Computed values

PBE predicts that a freestanding sheet of Sb2S3 has a lowest zone-center optical phonon frequency (negative if imaginary) of 50.31 1/cm.

Tersoff (force field) predicts that GeSi2 (space group Imm2) (+1.6% biaxial strain in the (001) plane, other dimensions held) has a lowest zone-center optical phonon frequency (negative if imaginary) of 151.8 1/cm.

PET-OMat-S (machine-learned potential) gives tetragonal TaRuN (space group P4/nmm) a lowest zone-center optical phonon frequency (negative if imaginary) of 70.20 1/cm.

LDA gives cubic Nb3Sb (space group Pm-3n) (ε_biax = -3.6% in the (001) plane, all other strains zero) a lowest zone-center optical phonon frequency (negative if imaginary) of 124.6 1/cm.

PBE predicts that RuWN2 (space group P4/mmm) has a lowest zone-center optical phonon frequency (negative if imaginary) of -274.9 1/cm.

PBEsol gives rhombohedral ZrSiC2 (space group R3m) ([0001] axis strained uniaxially by +2.25%) a lowest zone-center optical phonon frequency (negative if imaginary) of 128.5 1/cm.

PBE predicts that wurtzite CdS (space group P63mc) (+1.5% biaxial strain in the (0001) plane) has a lowest zone-center optical phonon frequency (negative if imaginary) of 44.29 1/cm.

MACE-MPA-0 (machine-learned potential) gives hexagonal LaAg2Al3 (space group P6/mmm) a lowest zone-center optical phonon frequency (negative if imaginary) of 79.44 1/cm.

PBEsol gives trigonal LiInS2 (space group P3m1) a lowest zone-center optical phonon frequency (negative if imaginary) of 54.63 1/cm.

PET-OMat-S (machine-learned potential) predicts that Ba2CuS3 (space group P-6) has a lowest zone-center optical phonon frequency (negative if imaginary) of -27.99 1/cm.

PET-OMat-S+D3(BJ) (machine-learned potential) predicts that tetragonal MgZn3O4 (space group I-42m) ((100) in-plane biaxial strain of -1.5%) has a lowest zone-center optical phonon frequency (negative if imaginary) of 133.8 1/cm.

SevenNet-l3i5 (machine-learned potential) predicts that orthorhombic NaScZr2O6 (space group Pmm2) has a lowest zone-center optical phonon frequency (negative if imaginary) of -84.75 1/cm.

r2SCAN gives a freestanding sheet of Hf3S5Se a lowest zone-center optical phonon frequency (negative if imaginary) of 55.23 1/cm.

SevenNet-0 (machine-learned potential) gives orthorhombic W2CrO9 (space group Cmmm) a lowest zone-center optical phonon frequency (negative if imaginary) of -458.2 1/cm.

MACE-MPA-0 (machine-learned potential) predicts that hexagonal SrMnS3 (space group P63mc) has a lowest zone-center optical phonon frequency (negative if imaginary) of 13.32 1/cm.

MACE-MPA-0 (machine-learned potential) gives rhombohedral AlInO3 (space group R3c) (uniaxial strain ∥ [11-20]: -4.5%, transverse dimensions constant) a lowest zone-center optical phonon frequency (negative if imaginary) of 145.1 1/cm.

LDA gives WC-type MoN a lowest zone-center optical phonon frequency (negative if imaginary) of 520.9 1/cm.

PBEsol predicts that zincblende InAs (ε_biax = +2.4% in the (111) plane, all other strains zero) has a lowest zone-center optical phonon frequency (negative if imaginary) of 194.7 1/cm.

MACE-MPA-0 (machine-learned potential) gives tetragonal Hf2Au (space group I4/mmm) a lowest zone-center optical phonon frequency (negative if imaginary) of 78.43 1/cm.

PBE predicts that monoclinic Na2CO3 (space group C2/m) ((001) in-plane biaxial strain of -0.75%) has a lowest zone-center optical phonon frequency (negative if imaginary) of -81.05 1/cm, an average ε∞ of 2.327 and a long-wavelength refractive index n∞ averaged over polarisation directions of 1.526. In experiments on unstrained Na2CO3 (C2/m), the refractive index is 1.535 (powder).

MACE-MPA-0 (machine-learned potential) predicts that orthorhombic HfWO4 (space group Cmmm) (remark: doubtful: it relaxed to a cell whose proportions differ from the given one's by over 8%) has a lowest zone-center optical phonon frequency (negative if imaginary) of -188.4 1/cm.

MACE-MPA-0 (machine-learned potential) gives monoclinic Cu3In2AlO6 (space group C2/m) a lowest zone-center optical phonon frequency (negative if imaginary) of 73.77 1/cm.

LDA predicts that tetragonal HgBr2 (space group P42/nmc) ((001) in-plane biaxial strain of -2%) has a lowest zone-center optical phonon frequency (negative if imaginary) of 10.75 1/cm.

PBEsol gives hexagonal SrAlSn (space group P-6m2) (lattice parameters set to SrAlGe values) a lowest zone-center optical phonon frequency (negative if imaginary) of -79.96 1/cm.